First-principles data

the reaction Rh(acac)(cod)* → Rh(cyclo[CH2CH2CHCHCH2CHCHCH])(acac)* + H* on Rh(211) (acac: acetylacetonate, cod: 1,5-cyclooctadiene) was studied in r2SCAN+rVV10//rev-vdW-DF2 (remark: this method puts whole depositions too far uphill; an adsorbate's ring lies on the surface, and has nearly left its metal; the slab's lower magnetic state isn't used), where its reaction energy with each species adsorbed separately equals -0.81 eV. Within rev-vdW-DF2, the surface step C<sub>2</sub>H<sub>5</sub>* → CH<sub>3</sub>* + CH<sub>2</sub>* on aluminum/copper-terminated θ-CuAl<sub>2</sub>(101) (remark: not checked against measurements) is found to have a reaction energy with each species adsorbed separately of 0.41 eV.